DFT results

Crystal  Symmetry  System  Functional  Remark  Result
t-phase Hf₀.₂₅Zr₀.₇₅O₂ (space group P42/nmc)  -  stress-free, Zr₂₄Hf₈O₆₄ SQS supercell, one configuration  r2SCAN+rVV10  -  average Z*_Born(Hf) 5.35 e; average Z*_Born(Zr) 5.43 e; average Z*_Born(O) -2.70 e
SiO₂(101) surface in the α-cristobalite phase with a silanol number of 4.9 OH/nm² (single silanols)  -  etch step (*O)2ZrF2 + HCl(g) → (*O)ZrClF2···*OH (HCl adding across the Zr-O back bond; once the site has reacted with 1 HF; Zr in place of the reacting Si atom; the site also has a dative bond to *OH), computational cell spanning 1.63 nm² in the surface plane  r2SCAN+rVV10  -  final-state length of the newly formed Zr–Cl bond 2.49 Å; final-state length of the newly formed O–H bond 0.99 Å
SF₆(ads) on clean Rh(111)  -  coverage 1.01 per nm², reacted: split into SF3 (on Rh) and 3 × F (on Rh), 3 S-F bonds opened  r2SCAN+rVV10  this method missed its lab check; other products may be lower  E_ads for reactive adsorption from the gas phase (negative if exothermic) -1.88 eV
gas-phase dissociative ionization e⁻ + Mo(NtBu)(OH) → Mo(NtBu)⁺ + OH + 2 e⁻  -  -  r2SCAN-D4//ωB97X-D3(BJ)  not checked against measurements  minimum energy thermochemically required for the reaction at 0 K 10.92 eV
gallium dangling bond back-bonded to three nitrogen atoms near the interface of Si₃N₄ on polar GaN faces  -  0.6 Å into the GaN from interface 1, the Ga face, (0001), of GaN against Si3N4, total charge +1, reaction: Ga-H + H on an anion → bare Ga + H2  r2SCAN  one path at one site in one model; not checked against measurements  ΔE‡ (forward) 1.32 eV; reverse barrier 0.35 eV; energy of the final state relative to the initial state 0.98 eV
amorphous In2O3  -  In atom (bonded to 6 O; 2.72 Å from the defect) (the higher in coupling of 2 such) at interstitial H (charge +1; as a hydroxyl; nearest metals In at 2.7 Å, In at 2.7 Å, In at 2.7 Å, In at 2.8 Å and In at 2.9 Å)  HSE06 on r2SCAN geometries  such values missed their lab check, which had only other elements; a learned potential made the glass  nuclear quadrupole interaction constant C_Q(¹¹⁵In) -144 MHz
electron-attachment-induced fragmentation of vapor-phase RhOBr into RhO⁻ and neutral Br  -  -  CCSD(T)//ωB97X-D3(BJ)  not checked against measurements; some of this molecule's thresholds have a large triples correction; spin-contaminated  minimum energy thermochemically required for the reaction at 0 K 1.26 eV
a-Ga-Zn-O (cation ratio Ga:Zn = 1:5)  -  Zn atom (with a share of the trapped electrons; neighbours O at 1.94 and 2.00 Å; nearest metal Zn at 2.43 Å; 2.22 Å from the defect) at an O vacancy holding one H (charge -1; as H on metal; the missing O was bonded to 4 Zn; nearest metals Zn at 1.7 Å, Zn at 2.1 Å, Zn at 2.2 Å, Zn at 2.7 Å and Ga at 3.1 Å)  LAK ΔSCF on r2SCAN geometries  not checked against measurements; a learned potential made the glass; it may ionize in a larger cell; metals trap two of the electrons, and in HSE06 such forms are almost never as stable as charge +1; without the cell's charged background, about 0.2 eV higher per unit of positive charge  Zn 2p core-level shift (CLS) from the mean Zn binding energy in the pristine film -0.55 eV
bare Mo(110)  -  reaction Ru(tmm)(CO)3 → C7H5O3Ru* + H* (by C-H scission; Ru(tmm)(CO)3 = tricarbonyl(trimethylenemethane)ruthenium) at a full inhibitor layer of (dimethylamino)trimethylsilane (bound by SiMe3(NMe2) → SiC5H14N* + ½ H2; 2.0 per nm²), 1.54 nm² cell, gas at 10 Pa  transition-state theory on r2SCAN+rVV10  not checked against measurements; from a constrained structure, not a true saddle; its electronic state is in doubt; the top may be a constrained point on the way into the layer; with estimated vibrations  log10(r_net / s⁻¹) per site at 150 °C, competing reactions neglected -4.5; log10(r_net / s⁻¹) per site at 250 °C, competing reactions neglected -4.0; log10(r_net / s⁻¹) per site at 350 °C, competing reactions neglected -3.6
a-SiC:H with 42 at.% H (modeled as Si₄₀C₄₄H₆₀)  -  reaction Si-H + H2 → Si-H + H2 of one molecule with one Si-H bond, at one Si–H bond of length 1.49 Å chosen for a low saddle-point energy, with nearest neighbours 1 H and 3 C for the attacked atom and 1 Si for the leaving atom  r2SCAN+rVV10  the glass is a bond-switching model; other bonds change too  zero-point energy (ZPE) contribution to the transition state energy, referenced to the isolated molecule and the empty glass 0.09 eV
cubic iridium (Ir)  No. 225  freestanding 1.16-nm-thick (100)-oriented thin film, 6-atomic-layer slab, ordered O adsorption on the top side at 6.7 × 10¹⁴ atoms/cm², conduction along [011] at 300 K, site-projected within atomic spheres  r2SCAN  -  ballistic conductance projected onto the O adsorbate, normalized to the total 3.3 %; G_layer/G_total (ballistic, layer 1 from the top) 16.7 %; G_layer/G_total (ballistic, layer 2 from the top) 16.2 %; G_layer/G_total (ballistic, layer 3 from the top) 15.3 %; G_layer/G_total (ballistic, layer 4 from the top) 13.7 %; G_layer/G_total (ballistic, layer 5 from the top) 15.4 %
hydroxylated monoclinic ZrO2(-111), with 4.5 bridging OH per nm²  -  reaction O-H* + Mo(NtBu)2(NMe2)2 → O-Mo(NtBu)2(NMe2)* + HNMe2 (Mo(NtBu)2(NMe2)2 = bis(tert-butylimido)bis(dimethylamido)molybdenum), 1.33 nm² cell  ωB97M-V//r2SCAN+rVV10  not checked against measurements  E(adsorbed products) − E(separated reactants) -1.62 eV; overall reaction energy, separated reactants to separated products -1.65 eV; product desorption energy -0.02 eV
rutile TiO₂/SnO₂ (001) superlattice  -  3 and 3 cation planes in turn, stress-free, space group Amm2  PBEsol  not checked against measurements  softest optical mode frequency at Γ (36 atoms per cell, LO-TO splitting not included) 46 1/cm; highest Γ-point optical phonon frequency (36-atom cell, without LO-TO splitting) 767 1/cm
gas-phase reaction GeCl3(OMe) → GeCl2(OMe) + Cl  -  -  a collision-limit estimate on ωB97M(2)//PBE0-D3(BJ)  not checked against measurements  log10 of an upper bound on the high-pressure rate constant in s⁻¹ at 200 °C -24.8; log10 of an upper bound on the high-pressure rate constant in s⁻¹ at 300 °C -17.4; log10 of an upper bound on the high-pressure rate constant in s⁻¹ at 400 °C -12.3
hexagonal Cu₃Sn  No. 194  -  RPBE  not checked against measurements  ballistic-limit conductance per cross-sectional area, current crossing the (0001) plane 0.689 ×10¹⁵ S/m²; ballistic-limit conductance per cross-sectional area, current crossing the (10-10) plane 0.692 ×10¹⁵ S/m²; ballistic-limit conductance per cross-sectional area, current crossing the (11-20) plane 0.710 ×10¹⁵ S/m²; ballistic-limit conductance per cross-sectional area, current crossing the (10-11) plane 0.723 ×10¹⁵ S/m²; mean ballistic G/A, averaged over all planes 0.712 ×10¹⁵ S/m²
gaseous CH2FCH2F  -  name: 1,2-difluoroethane  r2SCAN-D4//ωB97X-D3(BJ)  not checked against measurements; the ion is at best metastable  vertical electron detachment energy of the weakly bound anionic fragment complex 3.44 eV
a-In-Zn-O (cation ratio In:Zn = 1:3)  -  O atom (bonded to 2 In and 2 Zn; 3.01 Å from the defect) at an O vacancy holding one H (charge +1; as H on metal; the missing O was bonded to 2 In and 2 Zn; nearest metals Zn at 1.8 Å, In at 2.2 Å, In at 2.4 Å, Zn at 2.6 Å and Zn at 3.0 Å)  r2SCAN  not checked against measurements; a learned potential made the glass; without the cell's charged background, about 0.2 eV higher per unit of positive charge; with the core hole its sign may differ  initial-state O 1s core-level binding energy shift relative to the O average in the defect-free film 0.10 eV; change in the atom's initial-state O 1s binding energy on introducing the defect -0.04 eV
SiF adlayer on the Si-terminated WSi₂(112) surface (tetragonal phase)  -  1.24 nm² of surface per periodic cell  RPBE//rev-vdW-DF2  not checked against measurements; lies above a mixture of thinner and denser layers in rev-vdW-DF2; may be far too high, as forms that rebuild the surface were set aside  mean formation energy per adsorbate at 6.4 per nm², referenced to HF(g), SiH₄(g) and H₂(g) -0.91 eV
4H-silicon carbide  -  P dopant on a Si site next to a F interstitial defect, most stable geometry for each charge state  r2SCAN  not checked against measurements  relaxation volume ΔV_rel of the 0 charge state 6.4 Å³; strain derivative of the formation energy in charge state 0 under tensile biaxial strain in the (001) plane -152 meV/%; rate of change of the formation energy with uniaxial-stress tensile strain along [100], q = 0, lowest value over orientations -66 meV/%; strain sensitivity of the defect formation energy under [100] uniaxial tensile stress, signed maximum over orientations (q = 0) -50 meV/%
a rearranged form of bare monoclinic HfO2(001), after adsorbing 0.9 HF per nm²  -  1.05 nm² cell  r2SCAN+rVV10  from a provisional projection  mean H-O ICOHP for added H bonded to 1 O -9.22 eV; mean H-O bond order (ICOBI) for added H bonded to 1 O 0.73
pristine W(110) compared with an amorphous Si₃N₄ surface carrying 4.3 NH₂ and 4.3 NH groups per nm²  -  initial uptake of HfCl4 after the inhibitor 2,2,6,6-tetramethyl-3,5-heptanedione (enol) (100 Pa; a full layer wherever it stays), precursor gas at 10 Pa  transition-state theory on optB88-vdW//r2SCAN+rVV10 (no better than guessing on published processes)  r2SCAN+rVV10 missed its lab check on sticking probabilities; first steps on ideal surfaces, not a film's selectivity; one patch of a glass that a learned potential made; the slab has a lower form; this approach missed its lab check on selectivity; uptake on Si3N4 may be too high; uptake on W(110) is rough  log10 of the uptake rate ratio of W(110) to Si₃N₄ at 150 °C 24.6
bare (0001) face of ruthenium  -  reaction [I]* + Ru(EtCp)2 → EtCp* + [I]Ru(EtCp) (Ru(EtCp)2 = bis(ethylcyclopentadienyl)ruthenium) at a full inhibitor layer of iodoethane (bound by EtI → C2H4* + I* + ½ H2; 2.5 per nm²), cell footprint 1.57 nm²  rev-vdW-DF2//r2SCAN+rVV10  not checked against measurements  overall reaction energy, separated reactants to separated products 3.19 eV
gaseous GeOBr2  -  name: dibromooxogermanium  ωB97X-D3(BJ)  -  germanium–oxygen distance 1.622 Å; Ge–Br distance (center to ligand) 2.250 Å; angle subtended at Ge by two Br atoms 108 deg; angle subtended at Ge by Br and O 126 deg
the reaction AlH2(Me-amd)* → AlH2* + Me-amd* on Al/Rh-terminated RhAl(110)  -  Me-amd: N,N'-dimethylacetamidinate  harmonic transition-state theory on r2SCAN+rVV10//rev-vdW-DF2  the same calculation in rev-vdW-DF2 missed its lab check on barriers; only an estimate, as no saddle converged; further bonds break past the saddle  base-10 logarithm of the forward reaction rate constant in s⁻¹ at 200 °C -10.2; base-10 logarithm of the forward reaction rate constant in s⁻¹ at 300 °C -6.4; base-10 logarithm of the forward reaction rate constant in s⁻¹ at 400 °C -3.7; log10 of the reverse rate coefficient in s⁻¹ per surface site at 300 °C, for unit coverages of the reacting species 4.6; base-10 logarithm of the reactive sticking coefficient at 300 °C 0.0